With DFT-PBEsol, we obtain for the band of the symmetric N-H stretch of weakly hydrogen-bonded NH2 bonded to Hf and Si (one mode per cell) at the reacting site after the step N-H* + HfBr4 → N-HfBr3* + HBr on β-Si3N4(0001) with surface densities of 6.0 nm⁻² for NH2 and 6.0 nm⁻² for NH (1.5 nm² cell) (remark: such values missed their lab check in r2SCAN+rVV10; the product may have lower forms) a harmonic frequency ω of 3299 cm^-1.
Calculations on the band of the O-H stretch of OH bonded to Si (one mode per cell) at the reacting site after the step Hf-O-H* + ZnEt2 → Hf-O-ZnEt* + C2H6 (earlier: HfCl4 binds at O-H and loses Cl as HCl, then H2O replaces the grafted group's Cl with OH, releasing HCl (three times)) on low-cristobalite SiO2(101) (single-silanol coverage: 4.9 nm⁻²) (1.6 nm² cell) with DFT-PBEsol (remark: such values missed their lab check in r2SCAN+rVV10; another conformer than in r2SCAN+rVV10; the product may have lower forms) yield a harmonic frequency ω of 3617 cm^-1.
With r2SCAN+rVV10, we obtain for the band of the symmetric N-C stretch of CH3 bonded to N (mixed with the Si-O stretch of O bonded to two Hf and Si; the higher in wavenumber of 2 such; one mode per cell) at the reacting site after the step SiMe2(NMe2)2 → SiMe2(NMe2)* + NMe2* on clean (-111) facet of m-HfO2 (1.3 nm² cell) (remark: such values missed their lab check in r2SCAN+rVV10; the product may have lower forms) a harmonic frequency ω of 982 cm^-1.
Calculations on the O_i–Hf_Al pair in alpha-aluminum(III) oxide (charge -1, C1 symmetry, local vibrational mode: the highest of 3) with PBEsol at r2SCAN's lattice (remark: its lab check passed, but had no case like this) yield a harmonic wavenumber for a supercell of 80 lattice sites with single-k-point sampling of 965 cm^-1.
With DFT-PBEsol, we obtain for the band of the antisymmetric Si-H stretch of SiH2 bonded to two O (one mode per cell) at the reacting site after the step O-SiH3* + H2O → O-SiH2(OH)* + H2 (earlier: SiH3(NiPr2) binds at O-H and loses NiPr2 as HNiPr2) on a-InGaZnO4 with 6.9 surface OH sites per nm² (1.2 nm² cell) (remark: such values missed their lab check in r2SCAN+rVV10; one small patch, and a learned potential made the glass; the product may have lower forms) a harmonic frequency ω of 2028 cm^-1.
Calculations on Fe on Ga's site next to S on N's site in wurtzite GaN [P63mc] (charge 0, Cs symmetry, local vibrational mode: the 3rd highest of 3, in a phonon gap) with PBEsol at r2SCAN's lattice (remark: its lab check passed, but had no case like this) yield a harmonic frequency ω of 388 cm^-1.